Simulation summary

crystal  symmetry  system  experiment  method  remark  result
rhombohedral Y2Rh3Au  R-3m  Cd_Au, 1 in 4  -  hybrid DFT (HSE06)  -  substitution energy 0.6 eV
ScZrSi  P4/nmm  (100) surface, 4.0 Å film  -  SOGGA  -  density of states within about 0.2 eV of the Fermi level 1.682 states/eV per atom
(111)-oriented cubic Ba2OsH6 surface  Fm-3m  9.2 Å film  -  N12-SX  -  electron affinity 1.1 eV
chalcopyrite CuAlS2  -  Ag_Al, 1 in 10  undoped CuAlS2 (chalcopyrite, I-42d): band gap 3.5 eV  DFT (r2SCAN)  -  calculated widest gap near the Fermi level 2.226 eV; calculated gap between filled and empty levels 0.000 eV
triclinic ZnIn3AsSe4  P1  Ge_In (site 2 of 3), 1 in 12  -  DFT-PBEsol  -  substitution energy 1.3 eV
tetragonal Cs2HfBrI5  I4mm  neutral Hf_i, 36-atom cell  -  HSE06+SOC  doubtful: the moment doesn't fit the electron count, so bands are partly filled on this k-mesh  calculated widest gap near the Fermi level 0.779 eV; net spin moment of the cell 1.875 μB; largest spin moment on one atom 0.609 μB; largest orbital moment on one atom, in size 0.211 μB
(110)-oriented tetragonal CaY5Ru4 surface  P4/mmm  9.6 Å film  -  DFT-PBEsol  -  surface energy 1.4 J/m2
tetragonal Be2STe  I-42d  Cl_S, 1 in 8  -  hybrid DFT (HSE06)  -  calculated widest gap near the Fermi level 2.639 eV; calculated gap between filled and empty levels 0.000 eV
rhombohedral SrMg2Cu2Sn2  R-3m  In_Mg, 1 in 8  -  hybrid DFT (HSE06)  -  substitution energy 0.8 eV
Ba2CdZnO2S2  P3m1  (11-20) surface, 6.1 Å film  -  SevenNet-0+D3(BJ) (machine-learned potential)  -  surface energy 0.6 J/m2
monoclinic HfZrSSe3  Cm  sheet, 3 layers  -  r2SCAN+D3(BJ)  -  cleavage energy 0.4 J/m2
tetragonal MgFeRh4Al2  P4/mmm  neutral V_Fe, 32-atom cell, from the pure elements  -  hybrid DFT (HSE06)  doubtful: it includes the strain energy of another functional's geometry  formation energy 3.1 eV
monoclinic SrMg8Zn4  C2/m  -  -  r2SCAN+D3(BJ)  doubtful  density of states within about 0.4 eV of the Fermi level 0.354 states/eV per atom
cubic MgScZnIn  F-43m  Au_Mg, 1 in 8  -  HISS  -  density of states within about 0.4 eV of the Fermi level 0.279 states/eV per atom
orthorhombic MnFe3Pt  Fmm2  -  -  DFT-PBEsol  doubtful: the cells may differ in a second way, such as a distortion that only some of them made, so their differences needn't come from the stated change  volume 12 Å³/atom
(100)-oriented tetragonal Nb2PdSi2 surface  P4/mbm  12.8 Å film  -  DFT-PBEsol  -  density of states within about 0.2 eV of the Fermi level 0.745 states/eV per atom